Computed values

| Formula | Space group | Theory | Result |
|---|---|---|---|
| ordered MgTe0.75Se0.25 | I-42m, #121 | r2SCAN+rVV10 | mass per unit volume 3.70 g cm⁻³; formation energy with respect to competing phases 15 meV atom⁻¹; cohesion energy 3.31 eV per atom |
| ditellurium pentoxide | P21, #4 | HSE06 | calculated E_gap 3.29 eV |